DFT results

| compound | space group | case | functional | remark | result |
|---|---|---|---|---|---|
| zinc-blende Si0.5Ge0.5 | - | defect pair of a Ge vacancy and a B substitutional on Ge, an ordered alloy, net spin 1 μB at charge 0 and 0 μB at charge -1 | HISS | the same atoms are lower as another defect; the spin is unsure; a lower electronic state was found; from an extrapolated curve; such barriers missed their lab check, and real ones can be far lower | classical hole capture barrier at charge -1 from the configuration coordinate diagram 0.12 eV |
| ordered Hf0.5Zr0.5O2 | Pc | Hf vacancy, net spin 0 μB at charge -2 and 1 μB at charge -3, in a metastable form at charge -3 | DD-r2SCAN | a lower electronic state was found; one charge is never the lowest (negative U); one vibration describes it poorly; the host also self-traps holes; such barriers missed their lab check, and real ones can be far lower | classical hole capture barrier at charge -3 from the configuration coordinate diagram 0.34 eV |
| ZnO | - | Mo substitutional on Zn, net spin 0 μB at charge +4 and 1 μB at charge +3 | DD-r2SCAN | an unsure charge correction; from an extrapolated curve; such barriers missed their lab check, and real ones can be far lower | classical activation energy for electron capture at charge +4, from the CC diagram 0.45 eV |
| Si2N2O | Cmc21 | Co on Si's site, net spin 5 μB at charge 0 and 4 μB at charge -1 | DD-r2SCAN | from an extrapolated curve; such barriers missed their lab check, and real ones can be far lower | classical hole capture barrier at charge -1 from the configuration coordinate diagram 0.41 eV |
| beta-Ga2O3 | C2/m | S substitutional on O, on the O site with 3 Ga neighbours at a mean 1.91 Å, net spin 1 μB at charge +1 and 0 μB at charge 0 | DD-r2SCAN | one charge is never the lowest (negative U); the host also self-traps holes; such barriers missed their lab check, and real ones can be far lower | classical hole capture barrier at charge 0 from the configuration coordinate diagram 0.18 eV; Marcus-theory energy barrier to hole capture, initial charge 0 0.11 eV |
| baddeleyite-type HfO2 | - | defect pair of H at an interstitial site and an O vacancy, on the O site with 3 Hf neighbours at a mean 2.08 Å, net spin 1 μB at charge +2 and 0 μB at charge +1, in a metastable form at charge +1 | HSE06 | one charge is never the lowest (negative U); the pair isn't bound at some charges; the host also self-traps holes; such barriers missed their lab check, and real ones can be far lower | classical hole capture barrier at charge +1 from the configuration coordinate diagram 2.07 eV; Marcus-theory energy barrier to hole capture, initial charge +1 2.10 eV |
| ZrSiO4 | I41/amd | N on O's site, net spin 1 μB at charge +2 and 0 μB at charge +1, in a metastable form at charge +2 | r²SCAN | one charge is never the lowest (negative U); the same atoms are lower as another defect; the spin is unsure; from an extrapolated curve; such barriers missed their lab check, and real ones can be far lower | classical hole capture barrier at charge +1 from the configuration coordinate diagram 0.19 eV; Marcus-theory energy barrier to hole capture, initial charge +1 0.20 eV |
| 4H-SiC | P63mc | defect pair of N at an interstitial site and a N substitutional on C, on the hexagonal site of C, net spin 1 μB at charge +1 and 0 μB at charge 0, in a metastable form at charge +1 | r²SCAN | one charge would lose its carrier to a band; the carrier changes its orbital on the way; from an extrapolated curve; such barriers missed their lab check, and real ones can be far lower | classical hole capture barrier at charge 0 from the configuration coordinate diagram 0.11 eV; Marcus-theory energy barrier to hole capture, initial charge 0 0.12 eV |